Simulation summary

ZrSi2 (Cmcm), interstitial He; r2SCAN; single-atom helium binding energy in the host: -3.09 eV; V(host + one He atom) − V(host): 8.2 Å3; M_tot(host cell + one He atom) − M_tot(host cell): 0.00 μ_B
Ti3Nb2Ga3 intermetallic (No. 193), interstitial helium; r2SCAN; single-atom helium binding energy in the host: -1.62 eV; V(host + one He atom) − V(host): 8.9 Å3; M_tot(host cell + one He atom) − M_tot(host cell): 0.00 μ_B
Ti3Ge (titanium germanide) (No. 82), interstitial helium; r2SCAN; single-atom helium binding energy in the host: -1.63 eV; V(host + one He atom) − V(host): 3.2 Å3; M_tot(host cell + one He atom) − M_tot(host cell): 0.00 μ_B
TaSn2 intermetallic (No. 70), interstitial helium; r2SCAN; single-atom helium binding energy in the host: -1.65 eV; V(host + one He atom) − V(host): 10.2 Å3; M_tot(host cell + one He atom) − M_tot(host cell): 0.00 μ_B